Formula, System, Theory, Remark, ¹⁷O quadrupole coupling C_Q (eQV_zz/h) [MHz], Electric field gradient asymmetry parameter
a-InGaZnO₄ obtained at a quenching rate of 270 K ps⁻¹, "O atom (bonded to 1 In and 2 Ga; 2.92 Å from the defect) at an O vacancy holding one H (charge +1; as H on metal; the missing O was bonded to 2 In and 2 Ga; nearest metals Ga at 1.8 Å, In at 2.1 Å, Ga at 2.3 Å, In at 2.5 Å and In at 3.6 Å)", r²SCAN, such values missed their lab check; a learned potential made the glass, 5.08, 0.49